A substitutional Hf atom in C in Fd-3m (charge +1, spin 1/2, about Cs symmetry, nucleus: C with 4 C at 1.51 to 1.55 Å, 2.26 Å from the atom with the most spin, mean of 2 alike) was studied in PBEsol on HSE06 geometries, where its ¹³C isotropic hyperfine parameter a$_{iso}$ equals 7.03 MHz, its ¹³C anisotropic hyperfine parameter b (A∥ = a + 2b) equals 1.95 MHz and its N↑ − N↓ in the atom's Voronoi cell equals 0.014 electrons.

Within DD-PBE0 on HSE06 geometries, Sc on Si's site next to Sc on Si's site in 4H-SiC in P63mc (4H polytype, charge -1, spin 1/2, on the quasi-cubic site of Si and the quasi-cubic site of Si, about C1 symmetry, nucleus: C with 4 Si at 1.87 to 1.90 Å, 2.85 Å from the atom with the most spin) is found to have a ¹³C isotropic hyperfine parameter a$_{iso}$ of 12.2 MHz, a ¹³C anisotropic hyperfine parameter b (A∥ = a + 2b) of 7.60 MHz and a N↑ − N↓ in the atom's Voronoi cell of 0.066 electrons.

Within r2SCAN on HSE06 geometries, C on N's site next to Ca on Al's site in wurtzite AlN in P63mc (charge -1, spin 1/2, about C3v symmetry, nucleus: C with 3 Al at 1.92 Å and 1 Ca at 2.25 Å, part of the defect and with the most spin) (remark: in a test radical the isotropic part was over 25% off the all-electron value) is found to have a ¹³C isotropic hyperfine parameter a$_{iso}$ of 92.2 MHz and a ¹³C anisotropic hyperfine parameter b (A∥ = a + 2b) of 64.1 MHz.